Computed values

r2SCAN run on LaAl2 (Imma) finished: DOS at E_F = 0.67 per eV per atom
r2SCAN run on La2Zn4Ga3Sn (P-4m2) finished: DOS at E_F = 0.31 per eV per atom
r2SCAN+rVV10 run on Y3CTe2 (C2/c) finished: DOS at E_F = 0.38 per eV per atom
r2SCAN run on SrIr2GeSi (P4/nmm) finished: DOS at E_F = 0.45 per eV per atom
r2SCAN+rVV10 run on Rb4Pa3USe8 (R-3m) finished: DOS at E_F = 0.35 per eV per atom
r2SCAN run on GdCo9Si2 (I41/amd) finished: DOS at E_F = 0.71 per eV per atom
r2SCAN run on Hf5ZrIn6 (Immm) finished: DOS at E_F = 0.58 per eV per atom
r2SCAN run on Ag4Au3Ga (Immm) finished: DOS at E_F = 0.28 per eV per atom